Simulation summary

- CsFeF4 [P4/nmm, no. 129], neutral vacancy on the Fe sublattice (V_{Fe}), 24-atom host supercell: HSEsol (remark: not the ground state) theoretical largest spacing between adjacent energy levels near the Fermi level 2.040 eV, theoretical occupied-unoccupied gap 2.040 eV, net spin magnetization integrated over the cell 14 Bohr magnetons, largest atomic spin magnetic moment 4.365 Bohr magnetons
- NbCoSi [F-43m, no. 216]: HISS theoretical largest spacing between adjacent energy levels near the Fermi level 1.862 eV, theoretical occupied-unoccupied gap 1.862 eV
- GaPO2S2 [P1, no. 1]: BLYP+D3(BJ) theoretical largest spacing between adjacent energy levels near the Fermi level 2.890 eV, theoretical occupied-unoccupied gap 2.890 eV
- InGa6Sb7 [P1, no. 1], neutral interstitial Sb (Sb_{i}), 28-atom host supercell: HSE06 theoretical largest spacing between adjacent energy levels near the Fermi level 0.469 eV, theoretical occupied-unoccupied gap 0.000 eV